Simulation summary

Crystal	Symmetry	Case	Method	Remark	Result
orthorhombic Ni2Si	Pnma	bound C–vacancy pair, with the vacancy on the Si site,	r²SCAN+rVV10 on rescaled r²SCAN geometries	not checked against measurements	log₁₀(N_vac/N_host) for a trapped C fraction of 0.5 at T = 100 °C -21.7; log₁₀(N_vac/N_host) for a trapped C fraction of 0.5 at T = 400 °C -12.4; log₁₀(N_vac/N_host) for a trapped C fraction of 0.5 at T = 800 °C -8.2
amorphous InGaZnO4	-	O atom (bonded to 1 In, 2 Ga and 1 Zn; 2.94 Å from the defect) at an O vacancy holding two H (charge +2; as one H on metal and a hydroxyl; the missing O was bonded to 3 In and 1 Ga; nearest metals In at 2.1 Å, In at 2.2 Å, Ga at 2.3 Å, In at 2.4 Å and Ga at 3.4 Å)	LAK on r²SCAN geometries	such values missed their lab check; a learned potential made the glass; the sign means little, as η is near 1	NQCC C_Q for ¹⁷O -1.07 MHz
a free-standing (101) film of 8 cation layers cut from polar orthorhombic (Pca21) ZrO2	-	polar axis c, with 4 H2O taken up on each face and 1 × (H⁺ taken off on the positive face and H⁺ added on the negative face) per 37 Å² cell	r²SCAN+rVV10	not checked against measurements	mean Bader charge of H2O bound to no cations (at the polarization's negative face) -0.02 e; mean bond length ⟨d⟩ between H2O and its 1 cation neighbour on the face with negative bound charge 2.34 Å; average Bader charge of H2O coordinated to 1 cation on the negatively polarized surface -0.01 e
Σ39 (111) twist grain boundary in fcc Cu	-	-	DFT (r2SCAN)	-	r_max of interstitial sites (site centre to nearest nucleus) 1.79 Å
TiN(001)/a-Al2O3/TiN(001) (+5.2 O/nm²)	-	model's 26 Ti atoms bonded to five N and one O in the electrode in a stack	PBEsol on r²SCAN geometries	atoms' shifts narrowly missed their lab check; one small model of the interface; the stack has a lower, rebuilt form	mean ΔE_B(Ti 2p) (initial state, relative to the electrode-interior mean) 0.46 eV; lowest initial-state Ti 2p chemical shift referenced to the mean peak position inside the electrode -0.01 eV; maximum initial-state ΔE_B(Ti 2p) relative to the mean E_B inside the electrode 0.87 eV
Σ3 (44-5)/(-2-27)[1-10] asymmetric tilt grain boundary in CsCl-type RuAl	-	-	DFT (r2SCAN)	-	r_max of interstitial sites (site centre to nearest nucleus) 2.05 Å
rutile SnO2	P42/mnm	substitutional vanadium impurity at the Sn site, charge +1, no free-carrier scattering, 1e20 defects/cm³	PBEsol (partly with r²SCAN force constants) + T-matrix and Boltzmann transport	the same calculation in r2SCAN missed its lab check on dopants that give free carriers; the defect's scattering is probably a little low; the change in the bonds probably reaches beyond the atoms calculated	avg. phonon-defect scattering rate (ΔIFC only, f = 1.5 THz) 36 ns⁻¹; avg. phonon-defect scattering rate (ΔIFC only, f = 2 THz) 12 ns⁻¹; avg. phonon-defect scattering rate (ΔIFC only, f = 3 THz) 65 ns⁻¹; avg. phonon-defect scattering rate (ΔIFC only, f = 4 THz) 61 ns⁻¹; avg. phonon-defect scattering rate (ΔIFC only, f = 6 THz) 54 ns⁻¹; avg. phonon-defect scattering rate (ΔIFC only, f = 8 THz) 130 ns⁻¹
gas-phase dissociative ionization e⁻ + ZnH(OiPr) → Zn(OiPr) + H⁺ + 2 e⁻	-	-	B2GP-PLYP-D3(BJ)//ωB97X-D3(BJ)	not checked against measurements	thermochemical threshold at 0 K 16.92 eV
Si substituting for Al at the Σ5 (210)[001] symmetric tilt grain boundary in L1_2-Al3Sc	-	substituting for Al 2.2 Å from the boundary plane, one solute atom per 1.12 nm²	DFT (r2SCAN)	not checked against measurements	E_seg relative to a substitutional site in bulk Al3Sc (negative if bound) -0.52 eV
substitutional N_O in the a-HfO2-based stack between TiN(001) electrodes, O excess 5.2 nm⁻²	-	2.1 Å from the electrode's outer plane at interface 1, at a site bonded to 1 Hf + 1 Ti, 8.6×10¹³ per cm²	DFT (r2SCAN)	one site in one model; not checked against measurements	E_f at the electrode's E_F (N2 and O2 molecule references) 4.19 eV
aqueous-phase Si–N bond cleavage by H2O in the silicon nitride model cluster Si(NH2)2F-NHSiH3	-	no further explicit waters, etchant at 1 mol/L, associative path	ωB97M-V/SMD//B3LYP-D4	this method missed its lab check; the change with temperature is unreliable; probably overstates the barrier, as another protonated group would leave first; ωB97M-V's Si-N barriers are far below those from measured etch rates	free energy of activation ΔG_act (80 °C, max. rise from reactants or any prior minimum) 117.0 kJ mol⁻¹; per-bond log10 TST rate (rate in s⁻¹) in water alone at T = 80 °C -4.4; free energy of activation ΔG_act (160 °C, max. rise from reactants or any prior minimum) 117.8 kJ mol⁻¹; per-bond log10 TST rate (rate in s⁻¹) in water alone at T = 160 °C -1.3
OH/4H-SiC(0001) (one OH on every first-layer Si)	-	reaction Ru(tmm)(CO)3 → Ru(tmm)(CO)2* + CO (Ru(tmm)(CO)3 = tricarbonyl(trimethylenemethane)ruthenium), 0.98 nm² cell	optB88-vdW//r²SCAN+rVV10	r2SCAN+rVV10 missed its lab check on barriers; a higher saddle may lie on the way; on the hexagonally stacked one of this polytype's two terraces	activation energy E_a referenced to the adsorbed state 1.75 eV; transition-state energy referenced to the reactants at infinite separation 1.16 eV